GaScS₃ [Cmc2₁] by derived from AMSET without the carriers' screening of phonons (r2SCAN's bands fitted to HSE06's, with spin-orbit coupling), and from the phonons' Boltzmann equation (r2SCAN+rVV10) => peak n-type ZT at 900 K with the lattice thermal conductivity scaled from 300 K 0.274
KPO₂F₂ [Pnma] by r2SCAN => mass per unit volume 2.51 g/cm^3, energy above the lowest-energy combination of other phases 4 meV/atom, cohesive energy per atom 4.63 eV atom⁻¹
CsCl-type RhMg [Pm3̄m] by PBEsol => shear modulus G 65 GPa, Young's modulus 167 GPa
NiGeO₃ [R3̄], temperature: 300 by Boltzmann equation in r2SCAN+U => mean fractional phonon linewidth ⟨Γ/ω⟩ at T = 300 K from r²SCAN+U 1.2 %
Sc₅CuS₈ [F4̄3m] by r2SCAN => εs 14.6
Cu2HgGeTe3Se [Cm] by r2SCAN+rVV10 => magnetization M 0.00 μB/atom
MoMnSr₂O₆ [P2₁/c], (011) surface by r2SCAN+U => specific surface energy 1.11 J/m2
β-Eu₂SiO₄, (010) surface by r2SCAN => specific surface energy 0.83 J/m2